First-principles data

| Formula | Symmetry | System | Functional | Remark | Result | lab value |
|---|---|---|---|---|---|---|
| CdTl4P4S | R3m | - | HISS | - | theoretical minimum direct band gap 0.241 eV | - |
| La2SeF2Cl2 | R-3m | uniaxial [1-100] strain of +2.4%, laterally clamped | rVV10 | - | theoretical minimum direct band gap 2.498 eV | - |
| Mg5ZnO6 | P-3m1 | - | PBEsol+D3 | - | theoretical minimum direct band gap 3.564 eV | - |
| ordered PbS0.2Te0.8 | R3m | - | r2SCAN | - | theoretical minimum direct band gap 1.181 eV | - |
| HgP2 | Pna21 | ε_[001] = +1.5%, uniaxial | DD-PBE0+SOC | - | theoretical minimum direct band gap 1.739 eV | - |
| SrCu2SiS3Se | P1 | - | r2SCAN | - | theoretical minimum direct band gap 1.761 eV | - |
| Ba3MoO6 | C2/m | +0.75% biaxial strain parallel to (001) | HISS+SOC | - | theoretical minimum direct band gap 4.433 eV; E_strained − E_unstrained 0.667 meV per atom; mean in-plane stress σ∥ (positive = tensile) 0.859 GPa | - |
| Ga3B2Sb5 | R3m | - | HISS+SOC | doubtful: the gap is so narrow that the bands may be crossed or inverted | theoretical minimum direct band gap 0.030 eV | - |
| CaMgO2 | Pmmn | - | DD-RSH-CAM | - | theoretical minimum direct band gap 7.588 eV | - |
| RbBrCl2 | R-3m | - | r2SCAN | - | theoretical minimum direct band gap 2.854 eV | - |
| CaZn4S5 | I-4m2 | - | HISS | - | theoretical minimum direct band gap 3.672 eV | - |
| TiPtSi | F-43m | - | HSE06 | - | theoretical minimum direct band gap 2.665 eV | - |
| GeIBr2 | C2/m | - | HSE06+D3 | - | theoretical minimum direct band gap 3.444 eV | - |
| Zn5S2SeTe2 | Cm | +2% biaxial strain parallel to (001) | HSE06 | - | theoretical minimum direct band gap 1.955 eV; E_strained − E_unstrained 5.523 meV per atom; mean in-plane stress σ∥ (positive = tensile) 1.817 GPa | - |
| Cd2Sc3InO8 | R-3m | (0001) in-plane biaxial strain of -3.6%, no out-of-plane cell relaxation | HSE06 | - | theoretical minimum direct band gap 4.402 eV | - |
| PbBiVO5 | P-1 | at 5 GPa | r2SCANh | - | theoretical minimum direct band gap 3.757 eV | - |
| K2AlInO4 | P2/m | cell parameters taken from K2ScInO4 | r2SCANh | - | theoretical minimum direct band gap 3.864 eV | - |
| HgBeZn2S2Se2 | P2 | [001]–[010] shear strain: +3% | evGW@r2SCAN | - | theoretical minimum direct band gap 2.418 eV | - |
| LaScInN3 | P2/m | - | HSE06 | - | theoretical minimum direct band gap 1.685 eV | - |
| NaTlO2 | R3m | - | WC | - | theoretical minimum direct band gap 0.600 eV | - |
| BiTlF6 | R-3 | -1.2% biaxial strain parallel to (10-10) | PBEsol | - | theoretical minimum direct band gap 2.950 eV | - |
| Rb2SiGeH6 | Pm | - | mBJ | - | theoretical minimum direct band gap 3.475 eV | - |
| InGaAlAs3 | Imm2 | cell parameters taken from InGaAlP3 | PBEsol | - | theoretical minimum direct band gap 1.067 eV | - |
| SrS3 | Aea2 | - | HSE06 | - | theoretical minimum direct band gap 2.203 eV | - |
| LiICl2 | P63/mmc | - | WC | - | theoretical minimum direct band gap 0.714 eV | - |
| AlN | - | [1-100]–[11-20] shear strain: +4.5% | PBEsol | - | theoretical minimum direct band gap 4.061 eV | unstrained AlN (2H, P63mc): band gap = 6.2 eV (300 K) |
| Pb3Ge3S2Se2Te2 | Cm | on the lattice of Sn3Ge3S2Se2Te2 | HSE06 | doubtful: it relaxed to a cell whose proportions differ from the given one's by over 8% | theoretical minimum direct band gap 1.255 eV | - |
| YSc3O8 | Cm | +0.8% biaxial strain in the (010) plane | r2SCAN0 | - | theoretical minimum direct band gap 6.603 eV | - |
| Ca2CdWO6 | I4/m | P = 6 GPa | DD-PBE0 | - | theoretical minimum direct band gap 4.801 eV | - |
| MgS | P42/mnm | cell parameters taken from MgSe | DSH | - | theoretical minimum direct band gap 4.779 eV | - |
| orthorhombic FeS2 | - | - | B1WC | - | theoretical minimum direct band gap 2.823 eV | - |
| As2OSeS | P1 | (010) in-plane biaxial strain of -2.4%, no out-of-plane cell relaxation | HSE06+D3(BJ) | - | theoretical minimum direct band gap 1.351 eV; E_strained − E_unstrained 4.514 meV per atom; mean in-plane stress σ∥ (positive = tensile) -1.612 GPa | - |